{"compound": "Hf(OEt)4 adsorbed on amorphous SiO2 with 4.1 OH per nm²", "system": "coverage 0.34 per nm², reacted: split into HfC6H15O3 (on O) and C2H5O (on Si), 1 Hf-O bond opened", "method": "HSE06-D3//r²SCAN+rVV10", "remark": "the same calculation in r2SCAN+rVV10 missed its lab check; one small patch, and a learned potential made the glass; counts from the monomer, though the vapour can be largely dimers; the surface is metastable, as it has a lower form; other products may be lower", "ΔE_ads, reactive, from the gas phase (exothermic < 0) [eV]": -1.94}
{"compound": "elementary step SiH3F* + * → SiH2F* + H* on Mo3Si(110) with Si termination", "method": "RPBE//rev-vdW-DF2", "remark": "no saddle was found on the path; the top lies below the separated reactants or products", "peak energy of the proposed reaction pathway with respect to the adsorbed reactant [eV]": 0.21, "peak energy of the proposed reaction pathway with respect to the gaseous reactant [eV]": -0.78}
{"compound": "gas-phase abstraction reaction of WOCl4 with SiH3 to give WOCl3 and SiH3Cl", "method": "collision theory for hard spheres 5 Å across", "remark": "not checked against measurements; no saddle was found, and the real rate may be far lower", "log10 k_∞ at 100 °C (upper limit, k_∞ in cm³ molecule⁻¹ s⁻¹)": -9.4, "log10 k_∞ at 200 °C (upper limit, k_∞ in cm³ molecule⁻¹ s⁻¹)": -9.3, "log10 k_∞ at 300 °C (upper limit, k_∞ in cm³ molecule⁻¹ s⁻¹)": -9.3, "log10 k_∞ at 400 °C (upper limit, k_∞ in cm³ molecule⁻¹ s⁻¹)": -9.3}
{"compound": "gas-phase reaction TaI5 + H2O → TaI4(OH) + HI", "method": "PBE0-D3(BJ)", "remark": "not checked against measurements; the barrier from the reactants' complex may be much higher", "one-step barrier height in enthalpy at 298 K with respect to the free reactants [kJ/mol]": 14.1, "ΔS^‡ of the elementary step at 298 K and 1 bar, vs. separated reactants [J/(mol K)]": -144}
{"compound": "reaction Ir(acac)(CO)2* + O* → Ir(CH3C(O)CC(CH3)O)(CO)2* + OH* on Ir(111)", "system": "acac: acetylacetonate", "method": "r²SCAN+rVV10//rev-vdW-DF2", "remark": "the same calculation in rev-vdW-DF2 missed its lab check", "activation barrier with respect to the separately adsorbed reactants [eV]": 1.58}
{"compound": "cubic Laves phase Ir2Sc", "system": "r2SCAN-relaxed structure", "method": "HSE06 hybrid DFT", "remark": "the lattice has imaginary phonons at 295 K in one or more functionals", "⟨v_F⟩ [×10⁵ m/s]": 3.88}
{"compound": "gas-phase ligand-exchange TS for MoOF4 + AlH(CH3)2 → MoH(O)F3 + Al(CH3)2F", "system": "step 2 of 2 on the singlet surface", "method": "ωB97X-V", "Mo–F distance (bond broken in the reaction) [angstrom]": 2.19, "MBO of the Mo–F bond that breaks in the reaction": 0.29, "Al–H distance (bond broken in the reaction) [angstrom]": 2.11, "MBO of the Al–H bond that breaks in the reaction": 0.11, "r_Mo–H (bond formed during the reaction) [angstrom]": 1.71, "MBO of the Mo–H bond that forms in the reaction": 0.84}
{"compound": "the gas-phase silylation Al(CH3)2Cl + Si2H6 → Al(SiH3)(CH3)Cl + SiH3CH3", "method": "PW6B95-D3(BJ)//ωB97X-D3(BJ)", "remark": "not checked against measurements", "activation enthalpy ΔH‡ at 298 K for the singlet pathway from isolated reactants [kJ/mol]": 122.0}
{"compound": "TiN (100), bare", "system": "dichlorodimethylsilane adsorbed, A = 1.16 nm² per cell", "method": "RPBE//r²SCAN+rVV10", "remark": "not checked against measurements", "ΔE_ads for the molecularly adsorbed state (negative = stable) [eV]": 0.30}
{"compound": "H loss from Ta(NH2)Cl5* to give Ta(NH)Cl5* and H* on the N-terminated (10-11) facet of epsilon-TaN", "method": "optB88-vdW//rev-vdW-DF2", "remark": "this method puts whole depositions too far uphill", "ΔE_r (each adsorbed species calculated separately) [eV]": -1.93}
{"compound": "IrSiTa", "space_group": "No. 62", "system": "r2SCAN-optimized geometry with lattice parameters b < a < c", "method": "HSE06 + Boltzmann transport with a constant relaxation time", "remark": "the same calculation in r2SCAN missed its lab check on Hall coefficients for a constant mean free path; a component's sign depends on the scattering that is assumed", "ordinary Hall coefficient R_0 at 295 K in a weak field parallel to a (negative for electron-like carriers) [×10⁻¹⁰ m³/C]": -8.02, "low-field Hall coefficient R_0 for H ∥ b at T = 295 K [×10⁻¹⁰ m³/C]": -1.60, "ordinary weak-field Hall coefficient at 295 K with the field along the c axis (negative for electron-like carriers) [×10⁻¹⁰ m³/C]": -21.8, "ordinary Hall coefficient R_0 in the weak-field limit at 295 K, averaged over directions (negative for electron-like carriers) [×10⁻¹⁰ m³/C]": -10.5}
{"compound": "process Hf(NH)I2(a) → Hf(HI)NI(a) at the Hf/N-terminated HfN(100) surface", "method": "rev-vdW-DF2", "remark": "this method puts whole depositions too far uphill; the program warned about an electronic state", "ΔE_r (each adsorbed species calculated separately) [eV]": 2.64}
{"compound": "amorphous phase of In-Ga-Zn-O with 2:2:1 cation stoichiometry", "system": "O atom (neighbours Ga at 1.87 Å (which has 4 O), In at 2.12 Å (5 O), In at 2.15 Å (5 O)), non-defective cell, melt-quench realization 2, spectrum broadened by 1 eV, photon energies calibrated using the experimental ZnO peak", "method": "r²SCAN with a full core hole", "remark": "such values missed their lab check; a learned potential made the glass", "photon energy at which the O K-edge absorption cross section first reaches 0.25 Mb [eV]": 531.62, "O K-edge XAS centroid (528–548 eV) [eV]": 538.54, "O K-edge XAS peak position (1st of 4 peaks) [eV]": 533.3, "energy of the 2nd of 4 maxima in the oxygen K-edge X-ray absorption spectrum [eV]": 536.7, "position of the 3rd of 4 oxygen K-edge X-ray absorption peaks [eV]": 538.9, "O K-edge XAS peak position (4th of 4 peaks) [eV]": 544.9}
{"compound": "AlMe2Cl adsorbed on a free monolayer of WSe2", "system": "adsorbed as the whole molecule, 0.66 per square nanometre", "method": "rev-vdW-DF2//r²SCAN+rVV10", "remark": "not checked against measurements; counts from the monomer, though the vapour can be largely dimers", "energy of adsorption, negative when adsorption is favorable [eV]": -0.52}
{"compound": "NbSi2", "space_group": "P6222", "system": "randomly placed Nb vacancies, 5.8 per 100 lattice sites, or 17% of the Nb sites", "method": "LDA on PBEsol geometries", "density of states at the Fermi level [states/(eV atom)]": 0.32}
{"compound": "aluminum nitride (AlN)", "system": "interstitial Al (Al_i), charge 0, spin 1/2, about Cs symmetry, nucleus: Al with 3 N at 1.89 to 1.94 Å and 1 Al at 2.30 Å, with the most spin", "method": "HSE06 hybrid DFT", "²⁷Al quadrupolar coupling constant [MHz]": -7.48, "quadrupolar asymmetry parameter η_Q": 0.52, "local spin population from Voronoi analysis [electrons]": 0.176, "N_s↑ − N_s↓ in the atom's PAW sphere [electrons]": 0.017, "local p-channel spin population (PAW-sphere projection) [electrons]": 0.029, "d-projected spin magnetization within the atom's PAW sphere [electrons]": 0.010}
{"compound": "platinum dialuminide (PtAl2)", "space_group": "No. 225", "system": "neutral Pt vacancy (V_Pt), referenced to elemental Pt", "method": "r2SCAN meta-GGA", "remark": "not checked against measurements", "formation enthalpy [eV]": 3.88}
{"compound": "gallium(III) nitride (GaN)", "system": "Ru interstitial defect (Ru_i), spin state with total moment 1 μB for defect charge +1 and 0 μB for defect charge 0, metastable form of the defect at charge 0", "method": "DD-r²SCAN", "remark": "one charge is never the lowest (negative U)", "configuration coordinate displacement ΔQ for the +1/0 transition [amu^½ Å]": 6.60, "ΔR_max between charge states +1 and 0 [angstrom]": 0.46}
{"compound": "CuLaSi", "space_group": "No. 194", "system": "r2SCAN-relaxed structure", "method": "LAK + Boltzmann transport with a constant mean free path", "remark": "the same calculation in r2SCAN missed its lab check; the mean Hall coefficient's sign depends on the scattering that is assumed; so anisotropic that a polycrystal's value can lie far from the mean", "ordinary Hall coefficient R_0 at 295 K in a weak field parallel to a (negative for electron-like carriers) [×10⁻¹⁰ m³/C]": -15.7, "ordinary weak-field Hall coefficient at 295 K with the field along the c axis (negative for electron-like carriers) [×10⁻¹⁰ m³/C]": -5.03, "ordinary Hall coefficient R_0 in the weak-field limit at 295 K, averaged over directions (negative for electron-like carriers) [×10⁻¹⁰ m³/C]": -12.2}
{"compound": "amorphous phase of In-Ga-Zn-O with 3:2:1 cation stoichiometry", "system": "Zn atom (bonded to 4 O; 3.99 Å from the defect) at an O vacancy holding two H (charge +2; as one H on metal and a hydroxyl; the missing O was bonded to 2 In and 1 Zn; nearest metals In at 1.9 Å, Zn at 2.3 Å, In at 2.6 Å, Ga at 2.9 Å and Ga at 3.3 Å)", "method": "r2SCAN meta-GGA", "remark": "such values missed their lab check; a learned potential made the glass", "⁶⁷Zn NMR quadrupolar coupling parameter C_Q [MHz]": 25.8, "η_Q": 0.32}
{"compound": "PtSi", "space_group": "Pnma", "system": "Cl on Si's site", "method": "r2SCAN meta-GGA", "remark": "not checked against measurements; the crystal distorts easily, so it may depend on the cell", "formation energy relative to the most stable Cl site in the extreme Pt-rich limit, where a native defect has zero formation energy [eV]": 0.00, "formation energy relative to the most stable Cl site in the extreme Si-rich limit, where a native defect has zero formation energy [eV]": 0.11, "formation energy relative to the most stable Cl site, at the midpoint of the chemical potential range [eV]": 0.00}
{"compound": "gas-phase ZrH2 fragmenting into ZrH and atomic hydrogen", "method": "ωB97M-V//ωB97X-D3(BJ)", "remark": "not checked against measurements; a ground state's spin is unsure", "bond dissociation energy (BDE) at 0 K [eV]": 3.05}
{"compound": "Pca21-phase Hf0.5Zr0.5O2 doped with 6.25% Al and 6.25% Sc (cation-site basis) and containing 3.12% compensating O vacancies (O-site basis)", "system": "stress-free, one Hf14Zr14Al2Sc2O62 SQS, homogeneous ferroelectric reversal along the tetragonal-mediated path", "method": "DFT-LDA", "remark": "the same calculation in r2SCAN+rVV10 missed its lab check; a more distorted form of the stress-free polar phase is lower; probably an upper bound; real films switch at far lower fields", "forward intrinsic coercive field (maximum-slope estimate from the switching path) [MV/cm]": 15.9, "E_c (intrinsic, max. path slope, backward) [MV/cm]": 11.8}
{"compound": "gas-phase formation of Al(CH3)2I and H2 from AlH(CH3)2 and HI by protonolysis", "method": "ωB97X-D3(BJ)", "interatomic distance R(Al-I) of the newly created bond in the first product [angstrom]": 2.47, "Mayer bond order of the first product's new aluminum–iodine bond": 1.13, "Hirshfeld partial charge on the Al atom of the first product [e]": 0.53, "d(H–H) of the new bond in the second product [angstrom]": 0.76, "H–H Mayer bond order (newly formed bond, second product)": 1.00}